ordered MgTe₀.₇₅Se₀.₂₅ [P4̄m2], temperature: 300, mass of: Mg, mass: 112.4 | Boltzmann equation in r2SCAN, with Mg's mass set to 112.4 | wave-like tunneling fraction of the lattice thermal conductivity at 300 K from the Boltzmann transport equation in r2SCAN with the mass of one element altered 1.21 % | r2SCAN BTE 4ph share of heat-carrying phonon scattering at T = 300 K with mass substitution on one element 14.2 % | phonon MFP at 50% κL accumulation at 300 K from the r2SCAN BTE with the atomic mass of one element modified 91.0 nm | a-axis lattice thermal conductivity κ_lat at 300 K with mass substitution on one element (r2SCAN, phonon BTE) 7.18 W/m·K | b-axis lattice thermal conductivity at 300 K (BTE, r2SCAN) with the atomic mass of one element changed 7.18 W/m·K | c-axis lattice thermal conductivity at 300 K from the Boltzmann transport equation in r2SCAN with the atomic mass of one element altered 6.16 W/m·K
Cu₂GeS₂Te [Imm2], temperature: 300, mass of: Ge, mass: 28.1 | Boltzmann equation in r2SCAN, with Ge's mass set to 28.1 | wave-like tunneling fraction of the lattice thermal conductivity at 300 K from the Boltzmann transport equation in r2SCAN with the mass of one element altered 1.54 % | r2SCAN BTE 4ph share of heat-carrying phonon scattering at T = 300 K with mass substitution on one element 14.2 % | phonon MFP at 50% κL accumulation at 300 K from the r2SCAN BTE with the atomic mass of one element modified 126.6 nm | a-axis lattice thermal conductivity κ_lat at 300 K with mass substitution on one element (r2SCAN, phonon BTE) 7.21 W/m·K | b-axis lattice thermal conductivity at 300 K (BTE, r2SCAN) with the atomic mass of one element changed 5.02 W/m·K | c-axis lattice thermal conductivity at 300 K from the Boltzmann transport equation in r2SCAN with the atomic mass of one element altered 4.91 W/m·K
BeO₂Zn [Pna2₁], temperature: 300, mass of: Be, mass: 65.4 | Boltzmann equation in r2SCAN, with Be's mass set to 65.4 | wave-like tunneling fraction of the lattice thermal conductivity at 300 K from the Boltzmann transport equation in r2SCAN with the mass of one element altered 1.49 % | r2SCAN BTE 4ph share of heat-carrying phonon scattering at T = 300 K with mass substitution on one element 4.3 % | phonon MFP at 50% κL accumulation at 300 K from the r2SCAN BTE with the atomic mass of one element modified 191.5 nm | a-axis lattice thermal conductivity κ_lat at 300 K with mass substitution on one element (r2SCAN, phonon BTE) 22.19 W/m·K | b-axis lattice thermal conductivity at 300 K (BTE, r2SCAN) with the atomic mass of one element changed 27.68 W/m·K | c-axis lattice thermal conductivity at 300 K from the Boltzmann transport equation in r2SCAN with the atomic mass of one element altered 26.35 W/m·K
Ba₂Hf₇O₁₆ [R3̄], temperature: 300, mass of: Ba, mass: 40.1 | Boltzmann equation in r2SCAN, with Ba's mass set to 40.1 | wave-like tunneling fraction of the lattice thermal conductivity at 300 K from the Boltzmann transport equation in r2SCAN with the mass of one element altered 15.07 % | r2SCAN BTE 4ph share of heat-carrying phonon scattering at T = 300 K with mass substitution on one element 7.1 % | phonon MFP at 50% κL accumulation at 300 K from the r2SCAN BTE with the atomic mass of one element modified 28.3 nm | a-axis lattice thermal conductivity κ_lat at 300 K with mass substitution on one element (r2SCAN, phonon BTE) 3.52 W/m·K | b-axis lattice thermal conductivity at 300 K (BTE, r2SCAN) with the atomic mass of one element changed 3.52 W/m·K | c-axis lattice thermal conductivity at 300 K from the Boltzmann transport equation in r2SCAN with the atomic mass of one element altered 4.92 W/m·K
stannite Cu2ZnGeS4 [I-42m], temperature: 300, mass of: Ge, mass: 118.7 | Boltzmann equation in r2SCAN, with Ge's mass set to 118.7 | wave-like tunneling fraction of the lattice thermal conductivity at 300 K from the Boltzmann transport equation in r2SCAN with the mass of one element altered 1.60 % | r2SCAN BTE 4ph share of heat-carrying phonon scattering at T = 300 K with mass substitution on one element 15.7 % | phonon MFP at 50% κL accumulation at 300 K from the r2SCAN BTE with the atomic mass of one element modified 204.9 nm | a-axis lattice thermal conductivity κ_lat at 300 K with mass substitution on one element (r2SCAN, phonon BTE) 10.67 W/m·K | b-axis lattice thermal conductivity at 300 K (BTE, r2SCAN) with the atomic mass of one element changed 10.67 W/m·K | c-axis lattice thermal conductivity at 300 K from the Boltzmann transport equation in r2SCAN with the atomic mass of one element altered 9.62 W/m·K
BeAs2 [I4122], temperature: 300, mass of: Be, mass: 65.4 | Boltzmann equation in r2SCAN+rVV10, with Be's mass set to 65.4 | wave-like tunneling fraction of the lattice thermal conductivity at 300 K from the Boltzmann transport equation in r2SCAN with the mass of one element altered 2.38 % | r2SCAN BTE 4ph share of heat-carrying phonon scattering at T = 300 K with mass substitution on one element 6.6 % | phonon MFP at 50% κL accumulation at 300 K from the r2SCAN BTE with the atomic mass of one element modified 34.2 nm | a-axis lattice thermal conductivity κ_lat at 300 K with mass substitution on one element (r2SCAN, phonon BTE) 4.09 W/m·K | b-axis lattice thermal conductivity at 300 K (BTE, r2SCAN) with the atomic mass of one element changed 4.09 W/m·K | c-axis lattice thermal conductivity at 300 K from the Boltzmann transport equation in r2SCAN with the atomic mass of one element altered 5.73 W/m·K
wurtzite-stannite copper cadmium germanium sulfide [Pmn2₁], temperature: 300, mass of: Cu, mass: 6.9 | Boltzmann equation in r2SCAN+rVV10, with Cu's mass set to 6.9 | wave-like tunneling fraction of the lattice thermal conductivity at 300 K from the Boltzmann transport equation in r2SCAN with the mass of one element altered 1.92 % | r2SCAN BTE 4ph share of heat-carrying phonon scattering at T = 300 K with mass substitution on one element 12.7 % | phonon MFP at 50% κL accumulation at 300 K from the r2SCAN BTE with the atomic mass of one element modified 128.1 nm | a-axis lattice thermal conductivity κ_lat at 300 K with mass substitution on one element (r2SCAN, phonon BTE) 6.39 W/m·K | b-axis lattice thermal conductivity at 300 K (BTE, r2SCAN) with the atomic mass of one element changed 4.63 W/m·K | c-axis lattice thermal conductivity at 300 K from the Boltzmann transport equation in r2SCAN with the atomic mass of one element altered 5.84 W/m·K
BeSb₂Sn [I4̄2d], temperature: 300, mass of: Be, mass: 24.3 | Boltzmann equation in r2SCAN+rVV10, with Be's mass set to 24.3 | wave-like tunneling fraction of the lattice thermal conductivity at 300 K from the Boltzmann transport equation in r2SCAN with the mass of one element altered 0.54 % | r2SCAN BTE 4ph share of heat-carrying phonon scattering at T = 300 K with mass substitution on one element 9.8 % | phonon MFP at 50% κL accumulation at 300 K from the r2SCAN BTE with the atomic mass of one element modified 285.8 nm | a-axis lattice thermal conductivity κ_lat at 300 K with mass substitution on one element (r2SCAN, phonon BTE) 19.12 W/m·K | b-axis lattice thermal conductivity at 300 K (BTE, r2SCAN) with the atomic mass of one element changed 19.12 W/m·K | c-axis lattice thermal conductivity at 300 K from the Boltzmann transport equation in r2SCAN with the atomic mass of one element altered 16.94 W/m·K
SiTe [Cmc21], temperature: 300, mass of: Si, mass: 72.6 | Boltzmann equation in r2SCAN+D4, with Si's mass set to 72.6 | wave-like tunneling fraction of the lattice thermal conductivity at 300 K from the Boltzmann transport equation in r2SCAN with the mass of one element altered 0.26 % | r2SCAN BTE 4ph share of heat-carrying phonon scattering at T = 300 K with mass substitution on one element 10.6 % | phonon MFP at 50% κL accumulation at 300 K from the r2SCAN BTE with the atomic mass of one element modified 41.2 nm | a-axis lattice thermal conductivity κ_lat at 300 K with mass substitution on one element (r2SCAN, phonon BTE) 12.61 W/m·K | b-axis lattice thermal conductivity at 300 K (BTE, r2SCAN) with the atomic mass of one element changed 1.20 W/m·K | c-axis lattice thermal conductivity at 300 K from the Boltzmann transport equation in r2SCAN with the atomic mass of one element altered 12.65 W/m·K
CaAl9ZrO15(BO3) [P63/m], temperature: 300, mass of: Zr, mass: 178.5 | Boltzmann equation in r2SCAN, with Zr's mass set to 178.5 | wave-like tunneling fraction of the lattice thermal conductivity at 300 K from the Boltzmann transport equation in r2SCAN with the mass of one element altered 19.29 % | r2SCAN BTE 4ph share of heat-carrying phonon scattering at T = 300 K with mass substitution on one element 4.5 % | phonon MFP at 50% κL accumulation at 300 K from the r2SCAN BTE with the atomic mass of one element modified 25.4 nm | a-axis lattice thermal conductivity κ_lat at 300 K with mass substitution on one element (r2SCAN, phonon BTE) 4.52 W/m·K | b-axis lattice thermal conductivity at 300 K (BTE, r2SCAN) with the atomic mass of one element changed 4.52 W/m·K | c-axis lattice thermal conductivity at 300 K from the Boltzmann transport equation in r2SCAN with the atomic mass of one element altered 7.15 W/m·K
Br₁₂RhTb₇ [R3̄], temperature: 300, mass of: Br, mass: 126.9 | Boltzmann equation in r2SCAN, with Br's mass set to 126.9 | wave-like tunneling fraction of the lattice thermal conductivity at 300 K from the Boltzmann transport equation in r2SCAN with the mass of one element altered 18.00 % | r2SCAN BTE 4ph share of heat-carrying phonon scattering at T = 300 K with mass substitution on one element 12.0 % | phonon MFP at 50% κL accumulation at 300 K from the r2SCAN BTE with the atomic mass of one element modified 22.1 nm | a-axis lattice thermal conductivity κ_lat at 300 K with mass substitution on one element (r2SCAN, phonon BTE) 0.48 W/m·K | b-axis lattice thermal conductivity at 300 K (BTE, r2SCAN) with the atomic mass of one element changed 0.48 W/m·K | c-axis lattice thermal conductivity at 300 K from the Boltzmann transport equation in r2SCAN with the atomic mass of one element altered 0.53 W/m·K
ordered CuAlTe₁.₅S₀.₅ [C2], temperature: 300, mass of: Te, mass: 79.0 | Boltzmann equation in r2SCAN, with Te's mass set to 79 | wave-like tunneling fraction of the lattice thermal conductivity at 300 K from the Boltzmann transport equation in r2SCAN with the mass of one element altered 1.26 % | r2SCAN BTE 4ph share of heat-carrying phonon scattering at T = 300 K with mass substitution on one element 10.3 % | phonon MFP at 50% κL accumulation at 300 K from the r2SCAN BTE with the atomic mass of one element modified 137.6 nm | a-axis lattice thermal conductivity κ_lat at 300 K with mass substitution on one element (r2SCAN, phonon BTE) 6.45 W/m·K | b-axis lattice thermal conductivity at 300 K (BTE, r2SCAN) with the atomic mass of one element changed 5.29 W/m·K | c-axis lattice thermal conductivity at 300 K from the Boltzmann transport equation in r2SCAN with the atomic mass of one element altered 5.91 W/m·K